First-principles data

Compound & Space group & System & Functional & Remark & Result \\
\hline
α-quartz silica & P3$_2$21, trigonal & N replacing O adjacent to B replacing Si, charge +1, C1 symmetry, local vibrational mode: the highest of 3 & PBEsol at r2SCAN's lattice & its lab check passed, but had no case like this & harmonic frequency 1484 1/cm \\
Si(100)-(2×1), with one H on each dimer atom & - & band of the bend of SiH bonded to three Si (4 modes per cell) at the reacting site before the step Si-H* + HfCp(NMe2)3 → Si-Hf(C5H5)(NMe2)2* + HNMe2, 1.2 nm² cell & GGA-PBEsol & - & ω$_{harm}$ (intensity-weighted mean) 582 1/cm \\
β-Si3N4(0001) with 6.0 NH2 and 6.0 NH per nm² & - & band of the symmetric Hf-O stretch of O bonded to C and Hf (one mode per cell) at the reacting site after the step N-H* + Hf(OMe)4 → N-Hf(OMe)3* + MeOH, 1.5 nm² cell & GGA-PBEsol & such values missed their lab check in r2SCAN+rVV10; the product may have lower forms; less sure, as it couples to atoms that were held & harmonic vibrational frequency 474 1/cm \\
monoclinic hafnium oxide & P2$_1$/c, monoclinic & Si replacing Hf adjacent to N replacing O, charge +3, at a 3-fold site of O, C1 symmetry, local vibrational mode: the only one & r²SCAN & its lab check passed, but had no case like this & harmonic frequency 1011 1/cm; harmonic vibrational frequency with the defect's ¹⁴N replaced by ¹⁵N 991 1/cm; harmonic wavenumber for ²⁸Si → ³⁰Si isotopic substitution at the Si atom of the defect 1010 1/cm; harmonic wavenumber after ¹⁶O → ¹⁸O isotopic substitution of one oxygen atom 1.42 Å from the defect's nitrogen 996 1/cm \\